Q: What does PBE0-D3(BJ) give for gaseous Si(NHEt)(NMe2)3?
A: The dipole moment is 0.36 D, the HOMO energy is -5.85 eV, the calculated HOMO-LUMO gap is 5.60 eV, the zero-point energy is 873.6 kJ/mol, the standard entropy at 298 K is 573 J/(mol K) and the harmonic wavenumber of the strongest infrared band is 2974 cm-1.